Simulation summary

When GaMn2Cr (Fm-3m) is calculated with hybrid DFT (HSE06) (remark: doubtful), the total magnetic moment per atom is 1.08 Bohr magnetons per atom. We ran DFT (r2SCAN) on Ba2LaRuO6 (R-3) (-1.5% biaxial strain in the (0001) plane) (remark: not the ground state) and found that its total magnetic moment per atom is 0.30 Bohr magnetons per atom. When K2VBr3F (Immm) (on the lattice of K2VCl3F) is calculated with MS1, the total magnetic moment per atom is 0.43 Bohr magnetons per atom. We ran hybrid DFT (HSE06) on MgFeF6 (R-3) and found that its total magnetic moment per atom is 0.50 Bohr magnetons per atom. When In2MnZnF6 (Fm-3m) (-1% biaxial strain in the (110) plane) is calculated with hybrid DFT (HSE06), the total magnetic moment per atom is 0.50 Bohr magnetons per atom. When PtGdInGe2 (I-4m2) is calculated with MS-PBEl, the total magnetic moment per atom is 1.42 Bohr magnetons per atom. We ran rVV10 on VSnTaS6 (P3m1) and found that its total magnetic moment per atom is 0.12 Bohr magnetons per atom. When GaFeSi (F-43m) (cell parameters taken from FeGaGe) is calculated with PBEsol+SOC, the total magnetic moment per atom is 0.00 Bohr magnetons per atom. We ran DFT-PBEsol on Heusler GaCo2Fe (+1.5% [111] uniaxial strain) and found that its total magnetic moment per atom is 1.25 Bohr magnetons per atom. In experiments on unstrained GaCo2Fe (Fm-3m), the saturation moment per atom is 1.29 μB (at 4.2 or 5 K). We ran DFT (r2SCAN) on NiCo2Nb (P4/mmm) and found that its total magnetic moment per atom is 0.22 Bohr magnetons per atom. We ran PBEsol+SOC on Al2NiCo2Mo (I4mm) and found that its total magnetic moment per atom is 0.07 Bohr magnetons per atom. We ran HISS on Pd5Mn (P-62m) (shear strain of +4.5% between the [1-100] and [11-20] directions) (remark: not the ground state) and found that its total magnetic moment per atom is 0.97 Bohr magnetons per atom. When Al2NiPtCo2 (P-4m2) is calculated with DFT-PBEsol (remark: doubtful), the total magnetic moment per atom is 0.27 Bohr magnetons per atom. We ran hybrid DFT (HSE06) on Ba2OsBiO6 (R-3) (+1.5% uniaxial strain along [1-100]) (remark: not the ground state) and found that its total magnetic moment per atom is 0.30 Bohr magnetons per atom. We ran DFT-PBEsol on Sc2MnRu2Sn (P-3m1) and found that its total magnetic moment per atom is 0.46 Bohr magnetons per atom. When HgMn3Te4 (P1) (+3% [010] uniaxial strain) is calculated with PBEsol+U, the total magnetic moment per atom is 0.00 Bohr magnetons per atom. We ran DFT-PBEsol on CrSe2 (Pa-3) and found that its total magnetic moment per atom is 0.70 Bohr magnetons per atom. When CaFe2Al3 (P4/mmm) is calculated with MS2, the total magnetic moment per atom is 0.69 Bohr magnetons per atom. We ran TPSS on MoFr2OBr5 (I4mm) (cell parameters taken from Fr2MoOCl5) and found that its total magnetic moment per atom is 0.11 Bohr magnetons per atom. When Sr2CoI6 (C2/m) is calculated with r2SCAN+rVV10, the total magnetic moment per atom is 0.33 Bohr magnetons per atom. When WCrSb4 (I422) is calculated with DFT (r2SCAN), the total magnetic moment per atom is 0.50 Bohr magnetons per atom. When HfCrSi2C4 (P3m1) (on the lattice of HfTaSi2C4) is calculated with DFT-PBEsol, the total magnetic moment per atom is 0.25 Bohr magnetons per atom. When In2CuO4 (P4/ncc) is calculated with DFT-PBEsol (remark: not the ground state), the total magnetic moment per atom is 0.14 Bohr magnetons per atom. We ran optB88-vdW on full-Heusler AlFeCo2 (-1.5% [111] uniaxial strain) and found that its total magnetic moment per atom is 1.23 Bohr magnetons per atom. Experiment gives unstrained AlFeCo2 (L2_1, Fm-3m) a saturation moment per atom of 1.32 μB (4 K). When VMoS2Se2 (P3m1) is calculated with HSE06+D3(BJ), the total magnetic moment per atom is 0.17 Bohr magnetons per atom. We ran hybrid DFT (HSE06) on CuSrO6I (P312) (remark: doubtful: two programs disagree under PBEsol) and found that its total magnetic moment per atom is 0.22 Bohr magnetons per atom. We ran vdW-DF2 on Ga4Mn (Im-3m) and found that its total magnetic moment per atom is 0.00 Bohr magnetons per atom. We ran PBEsol+SOC on Ru2Co2Ni (P2/m) (-2% biaxial strain in the (001) plane) and found that its total magnetic moment per atom is 0.73 Bohr magnetons per atom. When Mn2CoAl (F-43m) (+1.5% shear strain between [110] and [001]) is calculated with TASK (remark: doubtful: the run may have ended in a false, metastable or unconverged electronic or spin state), the total magnetic moment per atom is 2.06 Bohr magnetons per atom. In the lab, unstrained Mn2CoAl (inverse Heusler, F-43m) shows a saturation moment per atom of 0.5 μB. When Ni3Fe6Si2Ge (Imm2) is calculated with DFT-PBEsol, the total magnetic moment per atom is 1.14 Bohr magnetons per atom. We ran DFT-PBEsol on Ni3CoMn2Sc2 (Fmmm) (remark: doubtful: it relaxed to a cell whose proportions differ from the given one's by over 8%) and found that its total magnetic moment per atom is 1.06 Bohr magnetons per atom. We ran rVV10+U on defect chalcopyrite Ga2MnS4 ((001) plane strained biaxially by -3%) and found that its total magnetic moment per atom is 0.71 Bohr magnetons per atom.